First-principles data

crystal	space group	method	density of states within about 0.2 eV of the Fermi energy [states/eV per atom]	spin polarization near EF [%]	maximum spin magnetic moment on a single atom [μ_B]
Co3AgCu2	P3m1	optPBE-vdW	0.728	-56.32	1.677